DFT results

WSSe in #58, 2D form, 2 layers by rev-vdW-DF2 (remark: doubtful) → average electron effective mass 0.75 mₑ
ZrHf$_{2}$Se$_{5}$S in #8 by LDA (remark: doubtful) → average electron effective mass 0.46 mₑ
Bi3SbSe2Te4 in Pm by r2SCAN+D3(BJ) → average electron effective mass 0.11 mₑ
ZrPt$_{2}$S$_{2}$Se$_{4}$ in #8 by optB88-vdW → average electron effective mass 0.41 mₑ
CaGeSeO$_{6}$ in #149 by PBEsol → average electron effective mass 0.56 mₑ
MgCd$_{3}$STe$_{3}$ in #160 by SCAN+rVV10 → average electron effective mass 0.13 mₑ
MnSn4Te4Se in I4 by r²SCAN (remark: doubtful: the gap is so narrow that the bands may be inverted) → average electron effective mass 0.22 mₑ
Ag$_{2}$HgGeSe$_{2}$Te$_{2}$ in #42 by HSE06 (remark: doubtful: the gap is so narrow that the bands may be inverted) → average electron effective mass 0.05 mₑ
Al$_{5}$PAsSb$_{3}$ in #160 by r²SCAN → average electron effective mass 0.16 mₑ
GaAlSeS in #156, 2D form, 1 layer by PBEsol+D3 → average electron effective mass 0.49 mₑ
Hg$_{4}$SrZn$_{3}$O$_{8}$ in #166 by r²SCAN → average electron effective mass 0.39 mₑ
MnCr2O8 in P-3 by HSE06 → average electron effective mass 3.25 mₑ